Zr4GaC2P (P-6m2) was studied in LDA (remark: doubtful: it includes the strain energy of another functional's geometry), where its E_f equals -0.98 eV atom⁻¹.
Measurements on NiTe (NiAs type, P63/mmc) find a formation enthalpy of -8.52 kcal/mol, or -0.185 eV/atom (298 K). NiTe (nickel monotelluride) (I4/m) was studied in optB88-vdW (remark: doubtful: it includes the strain energy of another functional's geometry), where its E_f equals 0.04 eV atom⁻¹.
Al2TeSe4 (I4/m) was studied in HSE06, where its E_f equals -0.72 eV atom⁻¹.
HgAl3GaSb4Te (Pm) was studied in PBEsol, where its E_f equals -0.12 eV atom⁻¹.
Within LDA, Mg6Se2STe3 (P31m) (remark: doubtful: it includes the strain energy of another functional's geometry) is found to have an E_f of -1.05 eV atom⁻¹.
CrMoPt6 (P-6m2) was studied in r²SCAN+rVV10, where its E_f equals -0.27 eV atom⁻¹.
In3P2As (Cc) was studied in r2SCAN, where its E_f equals -0.38 eV atom⁻¹.
Ru4CoAu4 (I4/mmm) was studied in PBEsol, where its E_f equals 0.34 eV atom⁻¹.